Calculated properties

clean Cu(111), surface Cu atom (bonded to 9 Cu, and to S of the adsorbate; 0.1 Å above the adsorbate-free surface's top heavy atom; one of 2 alike) beside intact adsorbed Et2S, coverage 1.14 per nm²; RPBE ΔSCF on r2SCAN+rVV10 geometries (remark: its lab check passed, but had no case like this); Cu 2p3/2 binding energy (referenced to the Fermi level, calibrated to one measured line): 932.82 eV; copper 2p3/2 core-electron binding energy shift (ΔCEBE) from the same level in the substrate: 0.01 eV